crystal	space group	system	functional	remark	-d ln D/d(1/k_BT) at 300 °C, D being the net-transport (not tracer) diffusivity of Ca along b [eV]	log₁₀ of the b-axis Ca diffusivity for net mass transport (not the tracer diffusivity) in cm²/s at 100 °C	log₁₀ of the b-axis Ca diffusivity for net mass transport (not the tracer diffusivity) in cm²/s at 300 °C	log₁₀ of the b-axis Ca diffusivity for net mass transport (not the tracer diffusivity) in cm²/s at 400 °C
CaSi	Cmcm, #63	stoichiometric composition	RPBE + transition-state theory with r²SCAN vibrations	the same calculation in r2SCAN missed its lab check on diffusion in compounds; a lower path may exist	2.37	-32.6	-21.4	-18.3